Calculations on AcCrO3 [Pm-3m, No. 221] with r²SCAN+U yield a lattice mismatch strain on Ni(111) (best symmetry-preserving match) of 11.7 %, a minimum coincidence cell area A_min on Ni(111) (misfit ≤ 2%) of 84 Å², a misfit strain ε on Ni(111) (optimal simple match with symmetry preserved) of 11.7 % and an in-plane strain for the best simple epitaxial match to the nickel (111) substrate of 11.7 %.